In₄C₃ (R-3m), uniaxial strain ∥ [11-20]: +1.5% by r2SCAN → near-Fermi-level density of states (DOS, window half-width ≈ 0.2 eV) 0.024 states/eV per atom, total energy per atom referenced to zero strain 1.786 meV atom⁻¹, axial stress under uniaxial loading (tensile positive) 2.330 GPa
CsCdIrCl₆ (P312) by HSE06 → calculated bandgap energy 3.92 eV
SrBi₂S₄ (R-3m) by N12-SX → calculated bandgap energy 1.93 eV
C₄H₁₂F₄O₂Se₂Pb₂ (P-1), at p = 4.5 GPa by LDA → reciprocal of the direction-averaged inverse hole effective mass 4.499 m_0
U4Ir4TlIn (P4/m) by r2SCAN → net spin moment 0.78 μB/atom
NaC9H7O7 (P-1), -1.5% uniaxial strain along [001], other dimensions held by r2SCAN → static dielectric constant κ 4.4
Al₂TaN₃O (Immm) by HISS (remark: without LO-TO splitting) → highest-frequency Γ mode without LO–TO splitting 1091 cm⁻¹
TiSi₃O₈ (Cmmm) by PBEsol (remark: without LO-TO splitting) → highest-frequency Γ mode without LO–TO splitting 897 cm⁻¹
Hg₄SnSe₂Te₃ (R3m) by BEEF-vdW (remark: doubtful: it includes the strain energy of another functional's geometry) → E_f 0.00 eV/atom
PbHg₃Se₃Te (Pmm2) by PBEsol → reciprocal of the direction-averaged inverse hole effective mass 1.379 m_0
C₁₂H₄I₄Te₂S₄ (P-1) by vdW-DF2 → mean atomic volume 21.8 Å^3/atom
RuPt₂NiAl₄ (Cmmm), +2% (010) biaxial strain by PET-OMat-S (machine-learned potential) → total energy per atom referenced to zero strain 3.280 meV atom⁻¹, avg. in-plane stress (+ = tension) 1.425 GPa
GeCoSi (Pnma) by PET-OMat-S (machine-learned potential) → mean atomic volume 13.8 Å^3/atom
Ce₄CuPt₃In₂ (Amm2) by PBEsol → cell parameter a 3.735 Å, lattice parameter b 10.90 Å, c-axis length 10.83 Å, density 10.84 g cm⁻³, average nearest-neighbour interatomic distance 2.839 Å
SrMoS4 (I41/amd), +3% biaxial strain in the (001) plane by HSE06 → mean atomic volume 30.8 Å^3/atom
VPtS4 (Cm), spins up-up-down by rev-vdW-DF2 → average nearest-neighbour interatomic distance 2.332 Å
Cu₂P₂O₇ (P2₁/c) by PBEsol+U → maximum local spin moment 0.725 μ_B
BaIn₄Bi₂ (C2/m) by SG4 (remark: doubtful: it includes the strain energy of another functional's geometry) → E_f -0.23 eV/atom
W₂N₃Br₃ (Pm) by rev-vdW-DF2 → near-Fermi-level density of states (DOS, window half-width ≈ 0.2 eV) 0.365 states/eV per atom
BiNS₂F₆ (Cmmm) by PBE0 → calculated lowest direct bandgap 3.730 eV
Zr₃PtNiAgAl₃ (P-62c) by HISS → calculated bandgap energy 0.00 eV
ZrMo₂SnSe₈ (P2/m) by v2-sregTM → near-Fermi-level density of states (DOS, window half-width ≈ 0.4 eV) 0.450 states/eV per atom
LaCr₂SiGeC (P4mm) by vdW-DF2 → mean atomic volume 16.1 Å^3/atom
CuAs2O6 (P-1) by PBEsol+SOC → net spin moment 0.11 μB/atom
Fe₂MnPd (Fm-3m), at p = 20 GPa by HSE06 → net spin moment 2.52 μB/atom
Ti₄AuHgC₂ (P-6m2) by r2SCAN → mean atomic volume 14.3 Å^3/atom
ordered Ba₀.₂₅Sr₀.₇₅O₂ (Pmm2), shear strain of +2.25% between the [001] and [100] directions by PBEsol → E_onset (α = 10 μm⁻¹) 5.431 eV, reflectance at 589 nm 8.646 %, n at 589 nm 1.833, extinction coefficient at 589 nm 0.000, n at 193 nm 2.176, extinction coefficient at 193 nm 0.322
NbRu₅CoAl₅ (I-4m2), at p = 6 GPa by HSE12s → calculated bandgap energy 0.00 eV
Pd3Ni3Ag2AuSn6 (R3), +1% biaxial strain in the (10-10) plane by optPBE-vdW → near-Fermi-level density of states (DOS, window half-width ≈ 0.4 eV) 0.372 states/eV per atom
NaNbWO₆ (P-42₁m), -0.5% (001) biaxial strain by evGW0@r2SCAN → calculated lowest direct bandgap 4.185 eV
CoPd5 (Cmmm) by MEAM (force field) (remark: without LO-TO splitting) → highest-frequency Γ mode without LO–TO splitting 246 cm⁻¹
CaCuAuGeS₄ (C2) by MN12-SX → calculated lowest direct bandgap 1.026 eV